- TiAl2 (#65), titanium vacancy neighboring interstitial nitrogen, a < b setting: RPBE + defect scattering theory (remark: not checked against measurements) direction-averaged residual resistivity per atomic percent in the dilute limit 58.2 μΩ cm per at.%
- RuSi (ruthenium monosilicide) (#221), ruthenium vacancy neighboring interstitial boron: r2SCAN + defect scattering theory (remark: not checked against measurements) residual resistivity per atomic percent in the dilute limit 11.3 μΩ cm per at.%
- TiSi2 (titanium disilicide) (#63), rearranged defect that replaces one Ti with B: RPBE + defect scattering theory (remark: not checked against measurements; less reliable, as a host atom has left its site) direction-averaged residual resistivity per atomic percent in the dilute limit 75.8 μΩ cm per at.%
- Al3Ni5 (#65), nickel vacancy neighboring interstitial oxygen, Ni vacancy at Wyckoff 2a, a < b setting: LAK + defect scattering theory (remark: not checked against measurements) direction-averaged residual resistivity per atomic percent in the dilute limit 35.1 μΩ cm per at.%
- YSi (yttrium monosilicide) (#63), silicon vacancy neighboring interstitial oxygen: PBEsol + defect scattering theory (remark: not checked against measurements) direction-averaged residual resistivity per atomic percent in the dilute limit 77.7 μΩ cm per at.%
- AlHf (#63), Cl at a vacancy of Al near Al on Hf's site: PBEsol + defect scattering theory (remark: not checked against measurements) direction-averaged residual resistivity per atomic percent in the dilute limit 54.8 μΩ cm per at.%
- Al3Sc (scandium trialuminide) (#221), scandium vacancy neighboring interstitial nitrogen: r2SCAN + defect scattering theory (remark: not checked against measurements) residual resistivity per atomic percent in the dilute limit 24.2 μΩ cm per at.%
- Al3Pd2 (#164), aluminum vacancy neighboring interstitial oxygen, Al(1a) vacancy: LAK + defect scattering theory (remark: not checked against measurements; only metastable, as the same atoms are lower as a pair) direction-averaged residual resistivity per atomic percent in the dilute limit 35.1 μΩ cm per at.%
- Al3Lu (Pm-3m), interstitial O next to a vacancy of Lu: RPBE + defect scattering theory (remark: not checked against measurements) residual resistivity per atomic percent in the dilute limit 22.6 μΩ cm per at.%
- CaAl2 (#227), aluminum vacancy neighboring interstitial oxygen: r2SCAN + defect scattering theory (remark: not checked against measurements) residual resistivity per atomic percent in the dilute limit 25.6 μΩ cm per at.%
- AlZr (#63), aluminum vacancy neighboring interstitial nitrogen, in a hole beside the vacant site: LAK + defect scattering theory (remark: not checked against measurements) direction-averaged residual resistivity per atomic percent in the dilute limit 32.1 μΩ cm per at.%
- HfAl3 (#139), aluminum vacancy neighboring interstitial carbon, vacancy on the 4d Al site, in a hole beside the vacant site, D022 structure: LAK + defect scattering theory (remark: not checked against measurements) direction-averaged residual resistivity per atomic percent in the dilute limit 26.0 μΩ cm per at.%